Calculated properties

At the GGA-PBEsol level, Cu2AgMg (I-4m2) shows a density of states within about 0.4 eV of the Fermi level of 0.297 states/eV per atom.

According to DFT-LDA, Al4Cu (I4/mmm) has a density of states within about 0.4 eV of the Fermi level of 0.342 states/eV per atom.

At the HISS level, an In-on-Zn substitution (site 1 of 3) in Zn11Yb (I41/amd) (site fraction 1/22) shows a density of states within about 0.4 eV of the Fermi level of 0.168 states/eV per atom.

According to GFN1-xTB (tight binding), a N-on-S substitution (site 1 of 2) in Nb2S (C2/m) (site fraction 1/12) has a density of states within about 0.4 eV of the Fermi level of 1.560 states/eV per atom.

At the HSE level, an Ag-on-Ru substitution in Al3Ru2 (I4/mmm) (site fraction 1/10) shows a density of states within about 0.4 eV of the Fermi level of 0.163 states/eV per atom.

At the HISS level, WTa2CN2 (P3m1) shows a density of states within about 0.4 eV of the Fermi level of 0.041 states/eV per atom.

According to HISS, a neutral N interstitial in Zr7C3N4 (C2/m) (42-atom cell) has a density of states within about 0.4 eV of the Fermi level of 0.204 states/eV per atom.

According to N12, CuIr4La2As3 (P-4m2) has a density of states within about 0.4 eV of the Fermi level of 0.506 states/eV per atom.

At the vdW-DF3-opt2 level, a neutral Sc vacancy (12-fold site) in Sc8Se (P-62m) (27-atom cell) shows a density of states within about 0.4 eV of the Fermi level of 1.280 states/eV per atom.

According to rev-vdW-DF2, ZrOTe (Cmc21) has a density of states within about 0.4 eV of the Fermi level of 0.289 states/eV per atom.

According to r²SCAN, GaCoFe4 (P4/mmm) has a density of states within about 0.4 eV of the Fermi level of 0.562 states/eV per atom, a spin polarisation near the Fermi level of -45.90 % and a largest spin moment on one atom of 2.915 μB.

At the HSE12 level, Mg2TiGa (P4/mmm) shows a density of states within about 0.4 eV of the Fermi level of 0.389 states/eV per atom.

At the optB88-vdW level, a neutral Ni monovacancy in NiVP (P-62m) (27-site supercell) shows a density of states within about 0.4 eV of the Fermi level of 0.945 states/eV per atom.

According to WC, SbVO4 (P21/c) (remark: not the ground state) has a density of states within about 0.4 eV of the Fermi level of 0.331 states/eV per atom, a spin polarisation near the Fermi level of 64.22 % and a largest spin moment on one atom of 1.690 μB.

At the DFT-LDA level, an In-on-Ga substitution in SnGaMg5 (P4/mmm) (site fraction 1/8) (remark: doubtful) shows a density of states within about 0.4 eV of the Fermi level of 0.284 states/eV per atom.

At the GGA-PBEsol level, a sheet of Zr2VSe6 shows a density of states within about 0.4 eV of the Fermi level of 0.444 states/eV per atom, a spin polarisation near the Fermi level of 63.89 % and a largest spin moment on one atom of 1.112 μB.

At the optB88-vdW level, AgLaCaSi3 (Fmmm) shows a density of states within about 0.4 eV of the Fermi level of 0.353 states/eV per atom.

According to BEEF-vdW, Zr2TeSe (Amm2) has a density of states within about 0.4 eV of the Fermi level of 0.470 states/eV per atom and an energy of mixing from ZrTe and ZrSe in the P63/mmc structure of 36.38 meV/atom.

At the r²SCAN level, an Au-on-Pd substitution in PdPtTi2 (Cmmm) (site fraction 1/8) shows a density of states within about 0.4 eV of the Fermi level of 1.050 states/eV per atom.

According to DFT-LDA, a Lu-on-Cd substitution in cadmium(II) oxide (Fm-3m) (25% Lu doping) has a density of states within about 0.4 eV of the Fermi level of 0.117 states/eV per atom.

According to HISS, a Bi-on-Ti substitution (site 2 of 2) in SnTi2TaSe8 (P3m1) (16.7% Bi doping) has a density of states within about 0.4 eV of the Fermi level of 0.187 states/eV per atom.

According to GGA-PBEsol, a neutral Ba monovacancy in RhFeBaP2 (I-4m2) (25-site supercell) has a density of states within about 0.4 eV of the Fermi level of 0.400 states/eV per atom.

At the GGA-PBEsol level, a neutral Au vacancy (site 7 of 7) in MnAu14Ge (Amm2) (32-atom cell) shows a density of states within about 0.4 eV of the Fermi level of 0.379 states/eV per atom, a spin polarisation near the Fermi level of -13.01 %, a net spin moment of the cell of 8.199 μB and a largest spin moment on one atom of 4.074 μB.

According to r²SCAN+rVV10, a neutral Au-on-Bi antisite defect in Bi2AuY (P4/mmm) (32-site supercell) has a density of states within about 0.4 eV of the Fermi level of 0.422 states/eV per atom.